DFT results

* alpha-germanium, substitutional In adjacent to a monovacancy (In_Ge–Vac_Ge), at the measured lattice, charge -2, spin 1/2, about C2h symmetry, nucleus: Ge with 4 Ge at 2.44 to 2.45 Å, 4.13 Å from the atom with the most spin, mean of 4 alike, the lower in isotropic coupling's size of 2 such: PBEsol on HSE06 geometries (remark: probably depends on the cell's size; sensitive to the k-mesh) ∫(ρ↑ − ρ↓) dV over the atom's Voronoi cell 0.018 electrons
* diamond cubic silicon [Fd-3m], substitutional S adjacent to an interstitial F atom (S_Si–F_i), charge 0, spin 1/2, about Cs symmetry, nucleus: Si with 4 Si at 2.36 to 2.37 Å, 5.88 Å from the atom with the most spin, mean of 3 alike: r2SCAN on HSE06 geometries (remark: probably depends on the cell's size; sensitive to the k-mesh) ∫(ρ↑ − ρ↓) dV over the atom's Voronoi cell 0.007 electrons
* HfO2 [Pca21], Ti on Hf's site next to Zr on Hf's site, charge -2, spin 1, about C1 symmetry, nucleus: Zr with 7 O at 2.03 to 2.35 Å, part of the defect, 3.67 Å from the atom with the most spin: HSE06 (remark: the electron may be partly the host's own) ∫(ρ↑ − ρ↓) dV over the atom's Voronoi cell 0.011 electrons, site-projected net spin of s character (PAW sphere) 0.001 electrons, d contribution to the site's PAW-sphere spin magnetisation 0.010 electrons
* 4H-silicon carbide, Ti atom occupying a Si lattice site adjacent to an interstitial H atom (Ti_Si–H_i), 4H polytype, charge 0, spin 1/2, on the quasi-cubic site of Si, about Cs symmetry, nucleus: Ti with 1 H at 1.78 Å and 5 C at 1.98 to 2.55 Å, part of the defect and with the most spin: PBEsol on HSE06 geometries (remark: this charge is never the stable one) ∫(ρ↑ − ρ↓) dV over the atom's Voronoi cell 0.618 electrons